Crystal; Space group; expt.; Method; Result
AgNbSiS4; Amm2; -; r2SCAN+rVV10; "mass density 4.14 g/cm3; E_hull (compound itself excluded from the hull) 46 meV atom⁻¹; cohesive energy 4.69 eV per atom; DOS at EF 0.15 per eV per atom"
Ni3Se4; Fd-3m; density = 6.62 g/cm³ (trüstedite, calculated from X-ray cell); r2SCAN meta-GGA; "mass density 6.64 g/cm3; E_hull (compound itself excluded from the hull) -28 meV atom⁻¹; cohesive energy 3.81 eV per atom; DOS at EF 0.51 per eV per atom"
Cu2GeMoO6; P-1, triclinic; -; r2SCAN meta-GGA; "mass density 5.65 g/cm3; cohesive energy 4.95 eV per atom"
CaNaAs; P-62m, hexagonal; -; r2SCAN meta-GGA; "mass density 3.15 g/cm3; E_hull (compound itself excluded from the hull) 27 meV atom⁻¹; cohesive energy 3.04 eV per atom"
SrSc2O2; P21; -; r2SCAN meta-GGA; "mass density 3.42 g/cm3; E_hull (compound itself excluded from the hull) 50 meV atom⁻¹; cohesive energy 5.63 eV per atom; DOS at EF 0.29 per eV per atom"
Fe3Al; Fm-3m; density = 6.72 g/cm³; r2SCAN meta-GGA; "mass density 6.67 g/cm3; E_hull (compound itself excluded from the hull) 46 meV atom⁻¹; cohesive energy 4.54 eV per atom; DOS at EF 1.13 per eV per atom"
BaGe2NbN5; R3m, rhombohedral; -; r2SCAN+rVV10; "mass density 6.13 g/cm3; E_hull (compound itself excluded from the hull) 26 meV atom⁻¹; cohesive energy 5.32 eV per atom"
Ga3YO6; P2/c, monoclinic; -; r2SCAN meta-GGA; "mass density 5.84 g/cm3; E_hull (compound itself excluded from the hull) 60 meV atom⁻¹; cohesive energy 5.48 eV per atom"